DFT results

| Formula | Symmetry | Method | Theoretical density [g/cm³] | E<sub>coh</sub> [eV per atom] | DOS(E<sub>F</sub>) [per eV per atom] | measured |
|---|---|---|---|---|---|---|
| rock-salt ScP | Fm-3m, no. 225 | r²SCAN | 3.35 | 5.40 | 0.103 | density 3.365 g/cm³ (NaCl type, powder, x-ray density), cohesive energy 1062 kJ/mol (heats of formation) |